Computed values

Formula	Symmetry	System	observed	Theory	Remark	net spin moment [Bohr magnetons per atom]
rock-salt CrN	Fm-3m, cubic	-	-	PBE	not the ground state	1.25
Mn3Co3GaGe	P4mm, tetragonal	uniaxially strained by +2% along [001]	-	rSCAN	-	1.57
MoReSn2Te8	P3m1, trigonal	-	-	PBEsol	-	0.00
FeAuNi2	R-3m, rhombohedral	-	-	r2SCAN+rVV10	-	1.09
WTa5Cr2N8	C2/m, monoclinic	-	-	RPBE	-	0.09
Mn2HF	P-4m2, tetragonal	-	-	PBE	-	1.88
CaCu5-type LaNi5	-	-	-	PBEsol	-	0.21
Mn7OsRu8Sn8	I4/mmm, tetragonal	-	-	PBE	-	0.09
Fe3O4	F-43m, cubic	-	Fe3O4 (magnetite, Fd-3m): saturation moment per atom = 0.586 μB (0 K)	HSE03	-	1.29
KAgVF6	F-43m	-	-	PBE+U	-	0.11
Li4Cu2Fe2O7	C2/c, monoclinic	-	-	PBE+U	-	0.00
Gd3SnC	Pm-3m	on the lattice of Gd3AlC	-	PBE	-	4.29
FeTi2CSn	P4/mmm, tetragonal	using the FeMn2CSn cell parameters	-	revPBE	-	0.21
RhCo3	P2_1/m, monoclinic	(100) in-plane biaxial strain of -4.5%, no out-of-plane cell relaxation	-	LDA	-	0.94
LaCrTeO6	P-31c, trigonal	uniaxially strained by +2.25% along [11-20]	-	PBEsol	-	0.33
Fe3Co2	Fmmm, orthorhombic	(100) in-plane biaxial strain of -2%	-	PBEsol	-	2.09